[HSE06 hybrid DFT] SnBaTeO₆ (space group P312): theoretical band gap = 4.58 eV
[HSE06 hybrid DFT] InBaAsTe (space group P2₁/c): theoretical band gap = 0.96 eV
[r2SCAN meta-GGA] Rh₃ErSi₂ (space group C2/m) (remark: 4f levels left out): theoretical band gap = 0.00 eV
[G0W0 with spin-orbit coupling] Sr4H2O3 (space group R-3m): theoretical band gap = 4.17 eV
[evGW0] Rh₂SrO₄ (space group Pnma): theoretical band gap = 2.19 eV
[DD-r2SCANH with spin-orbit coupling] Mg₂Sr₂ON₂ (space group R3̄m): theoretical band gap = 3.91 eV
[HSE06 hybrid DFT] DyPaO4 (space group R-3m) (remark: 4f levels left out): theoretical band gap = 4.96 eV
[HSE06 hybrid DFT] LiMg14InS16 (space group I4/mmm): theoretical band gap = 3.04 eV
[HSE06 hybrid DFT] Ca9La2O12 (space group P-3m1): theoretical band gap = 4.88 eV
[r2SCAN+rVV10] WKTe₂ (space group P1̄): theoretical band gap = 0.62 eV
[HSE06 hybrid DFT] orthorhombic LaYO3 (space group Pnma): theoretical band gap = 6.31 eV
[HSE06 hybrid DFT] VPbBO₅ (space group P3₁21): theoretical band gap = 3.83 eV
[HSE06 hybrid DFT] Mg₂K₄SiAs₄ (space group I4̄2m): theoretical band gap = 2.02 eV
[r2SCAN meta-GGA] SnIn₂Cd₃Hf₂ (space group Pmmm): theoretical band gap = 0.00 eV
[evGW0] SnPbPt₂Ti₂ (space group P4̄m2): theoretical band gap = 0.98 eV
[G0W0 from HSE06 with spin-orbit coupling] PbAs₂O₆ (space group P3̄1m), start: HSE06: theoretical band gap = 4.89 eV
[r2SCAN meta-GGA] V₈GeSi₈As₇ (space group P4mm): theoretical band gap = 0.00 eV
[HSE06 hybrid DFT] Pt₅MgSi (space group P4/mmm): theoretical band gap = 0.00 eV
[HSE06 hybrid DFT] CaNbO3 (space group P-1): theoretical band gap = 1.89 eV
[HSE06 hybrid DFT] SrCa3GeSi (space group R-3m): theoretical band gap = 0.83 eV
[r2SCAN meta-GGA] Au₂Ag₃Cu (space group C2/m): theoretical band gap = 0.00 eV
[r2SCAN meta-GGA] Sn₇Fe₉ (space group R3̄m): theoretical band gap = 0.00 eV
[HSE06 hybrid DFT] WRbF₆ (space group R3̄): theoretical band gap = 2.09 eV
[r2SCAN meta-GGA] pyrite-type SiO₂ (space group Pa3̄): theoretical band gap = 5.36 eV; vs measured: SiO2 (amorphous, fused silica): band gap 8.9 eV
[HSE06 hybrid DFT] Zn₅OS₄ (space group Cmc2₁): theoretical band gap = 2.70 eV
[r2SCANh] Ti₇ScLu₁₅GeO₄₀ (space group P1): theoretical band gap = 4.20 eV
[HSE06 hybrid DFT] NbSbO5 (space group Cc): theoretical band gap = 4.18 eV
[HSE06 hybrid DFT] Li2AlF5 (space group Cmcm): theoretical band gap = 10.03 eV
[HSE06 hybrid DFT] OsAsP (space group Pbca): theoretical band gap = 0.00 eV
[HSE06 hybrid DFT] Ti₃MgO₆ (space group R3): theoretical band gap = 0.56 eV
[HSEsol] Li6SrCa3P2N8 (space group P21/c): theoretical band gap = 2.69 eV
[HSE06 hybrid DFT] β-Ga2Se3 (space group Cc): theoretical band gap = 2.10 eV; vs measured: band gap 1.98 eV (β, 300 K, indirect, optical absorption)